First-principles data

Crystal	Space group	System	Functional	Remark	Result
BiInF$_{4}$	P2$_{1}$, No. 4	-	SevenNet-0 (machine-learned potential)	doubtful: it relaxed to a cell whose proportions differ from the given one's by over 8%	ω$_{max}$(Γ) of the simulation cell 419.0 cm⁻¹
Al2Si2O7	-	(001) film, about 9 Å thick (on the ordered crystal's own axes), with In for the outermost Al	GGA-PBEsol	-	E$_{vac}$ − E$_{VBM}$ 5.02 eV
Co$_{5}$Y	P6/mmm, No. 191	-	GGA-PBEsol	doubtful	DOS within ~0.4 eV of E$_{F}$ 1.373 states/eV per atom
AsPS3	P21/c	sheet, 1 layer	HSE06@PBE	-	EA 3.38 eV
WTa$_{3}$Si$_{2}$	C2, No. 5	$\mathrm{As_{Si}}$ (next to 2 Si and 8 Ta), 12.5% As doping	GGA-PBE	-	DOS within ~0.4 eV of E$_{F}$ 0.644 states/eV per atom
SnPbNF	Pmm2, No. 25	-	rev-vdW-DF2	-	frequency of the lowest Γ-point optical mode (negative values denote imaginary frequencies) 52.48 cm⁻¹
CsCl-type CuY	-	(110) slab, film 7.4 angstroms in thickness	r²SCAN	-	DOS within ~0.2 eV of E$_{F}$ 0.834 states/eV per atom
Ni$_{2}$CoSi$_{6}$	P-3m1, No. 164	-	GGA-PBE	-	unit-cell edge length a 3.804 Å; cell length c 9.410 Å